Computed values

| Compound | Symmetry | System | Theory | Remark | Highest optical phonon frequency at Γ [cm^-1] |
|---|---|---|---|---|---|
| HgZn3SeTe3 | R3m, rhombohedral | at 2 GPa | Stillinger-Weber (force field) | without LO-TO splitting | 312 |
| ScTiIr | P-62m, hexagonal | - | PET-OMAD-S (machine-learned potential) | without LO-TO splitting | 306 |
| TaMo3N4 | P-3m1, trigonal | - | GGA-PBEsol | without LO-TO splitting | 611 |
| Ge3Se | Cmcm | - | GGA-PBEsol | without LO-TO splitting | 153 |